We ran optB86b-vdW on the (110) surface of rock-salt ScS (Fm-3m) (5.5 Å film) and found that its electron work function is 3.14 eV.
We ran PBEsol on a (11-20) slab of rhombohedral AgInSTe (R3m) (5.9 Å slab) and found that its electron work function is 4.76 eV.
When the (100) surface of Fe6AlAsN2 (I-42m) (5.2 Å film) is calculated with PBEsol, the electron work function is 4.18 eV.
When a (100) slab of monoclinic WCrSi4 (C2/m) (11.5 Å slab) is calculated with r²SCAN (remark: doubtful), the electron work function is 4.44 eV.
When a (11-20) slab of rhombohedral SnHfGe2 (R3m) (4.3 Å slab) is calculated with PBE (remark: doubtful: the cells may differ in a second way, such as a distortion that only some of them made, so their differences needn't come from the stated change), the electron work function is 3.62 eV.
We ran PBEsol on a (100) slab of tetragonal Cu3Si (tricopper silicide) (I4/mmm) (3.6 Å slab) and found that its electron work function is 4.43 eV.
We ran PBE on a (010) slab of orthorhombic ordered Hf0.5Ti0.5Si2 (Amm2) (5.4 Å slab) and found that its electron work function is 4.47 eV.
We ran PBE on a (100) slab of orthorhombic TiVO4 (Cmmm) (9.7 Å slab) and found that its electron work function is 5.80 eV.
When a (001) slab of orthorhombic FeB (iron monoboride) (Cmcm) (10.3 Å slab) is calculated with PBE, the electron work function is 4.96 eV. As measured, FeB (Pnma) has a work function of 3.6 eV.
When a (110) slab of tetragonal Zr2CO (P4/mmm) (6.9 Å slab) is calculated with r²SCAN, the electron work function is 2.55 eV.
We ran r²SCAN on the (001) surface of ZrSi2 (Cmcm) (7.3 Å film) and found that its electron work function is 4.33 eV. Experiment gives ZrSi2 (Cmcm) a work function of 3.95 eV.
We ran BLYP on a (100) slab of orthorhombic VWN2 (Imm2) (8.4 Å slab) and found that its electron work function is 4.24 eV.
When a (110) slab of cubic NbNiSi (F-43m) (8.0 Å slab) is calculated with PBE, the electron work function is 4.63 eV.
We ran rev-vdW-DF2 on a (100) slab of orthorhombic ordered W0.5Mo0.5 (Cmmm) (7.9 Å slab) and found that its electron work function is 4.33 eV.
When a sheet of NaBiAsBr (R3m) (3 layers) is calculated with PBE+D3(BJ) (remark: doubtful), the electron work function is 3.43 eV.
We ran LDA on a (100)-cut slab of AlSb (aluminium antimonide) (about 14 Å thick, with bismuth in place of the outermost antimony) and found that its electron work function is 4.36 eV.
When S-site As in a sheet of MoSSe (8.33% As-doped) is calculated with PBEsol (remark: doubtful), the electron work function is 5.25 eV.
We ran PBE on the (100) surface of Cr3B4 (Immm) (7.3 Å film) (remark: doubtful) and found that its electron work function is 4.70 eV. In the lab, Cr3B4 (Immm) shows a work function of 3.1 eV (thermionic emission).
When a (100)-cut slab of ZrAl3 (zirconium trialuminide) (about 8 Å thick, with cobalt in place of the outermost aluminum) is calculated with PBE, the electron work function is 3.93 eV.
We ran PBE+D3(BJ)+SOC on a (100) slab of tetragonal GaSb (gallium(III) antimonide) (I-4m2) (16.6 Å slab) and found that its electron work function is 4.23 eV. In the lab, GaSb (F-43m) shows a work function of 4 eV (single crystal, (100) face, p-type).
When a (110) slab of L10 NiPd (P4/mmm) (9.4 Å slab) is calculated with PBE, the electron work function is 4.96 eV.
When a (100) slab of rutile tungsten(IV) oxide (P4_2/mnm) (12.5 Å slab) is calculated with PBE, the electron work function is 5.88 eV. In experiments on WO2 (P21/c), the work function is 4.95 eV.
We ran r²SCAN on a (110) slab of orthorhombic Fe3CoB2 (Fmm2) (7.2 Å slab) and found that its electron work function is 4.07 eV.
We ran LDA on a two-dimensional crystal of rhombohedral TiGePTe2 (R3m) (1 ML) (remark: doubtful) and found that its electron work function is 5.12 eV.
When a (001) slab of MoSi2-type Au2Al (I4/mmm) (4.4 Å slab) is calculated with r²SCAN, the electron work function is 4.68 eV.
When the (110) surface of LiMg2Ga (Fm-3m) (9.2 Å film) is calculated with PBEsol, the electron work function is 3.90 eV.
When a (10-10) slab of NiAs-type nickel bismuthide (3.6 Å slab) is calculated with LDA, the electron work function is 4.58 eV.
We ran r²SCAN on a (100) slab of monoclinic RuCoGeSi (P2_1) (9.2 Å slab) (remark: doubtful) and found that its electron work function is 4.35 eV.
When the (100) surface of Cu2Sb (P4/nmm) (9.9 Å film) is calculated with vdW-DF2, the electron work function is 4.55 eV.
When a (010) slab of monoclinic TiTaSiGe (Cm) (5.4 Å slab) is calculated with PBE, the electron work function is 4.27 eV.
We ran LDA on a (100) slab of monoclinic Ta5VC6 (C2/m) (19.8 Å slab) and found that its electron work function is 3.97 eV.
When a (001) slab of rock-salt indium mononitride (11.6 Å slab) is calculated with PBEsol (remark: doubtful), the electron work function is 4.32 eV.